1. InGaZnO4 [P2/m], Al substituting for Ga (AlGa), Cs-symmetry configuration with q = 0, row-wise Ga–Zn order: DFT-r2SCAN average distance between the defect Al atom and 3 neighboring O atoms 1.816 Å, total spin magnetic moment 0 μB